{"formula": "(111)-oriented Si slab with one Si-H bond per top atom, to which 3.5 HCl per nm² is then added", "case": "recoil ejection of Cl from the surface, kick along the outward normal to the Cl atom, which has 1 Cl-Si bond to the surface and is outermost, 1.15 nm² cell at 0 K, one trajectory after a recoil of 4.271 eV", "xc": "r2SCAN molecular dynamics", "polar ejection angle θ of Cl₃Si at the moment of escape [°]": 26, "tangential translational energy of the Cl₃Si fragment as it breaks free of the surface [eV]": 0.04, "ro-vibrational KE of Cl₃Si upon detachment from the surface [eV]": 0.52, "slab KE as the Cl₃Si fragment clears the surface [eV]": 0.16, "max atomic displacement (slab atoms, at the time of Cl₃Si escape) [angstrom]": 0.40}
{"formula": "the gas-phase oxidative addition Ir(Me-amd)(CO)2 + Si2H6 → Ir(Me-amd)(SiH3)2(CO)2", "case": "Me-amd: N,N'-dimethylacetamidinate", "xc": "ωB97X-D3(BJ)", "molar activation entropy from infinitely separated reactants along the singlet reaction path at 1 bar and 298 K [J/(mol K)]": -180.4, "ZPE contribution to ΔH‡ relative to the separated reactants on the singlet surface [kJ/mol]": 6.2}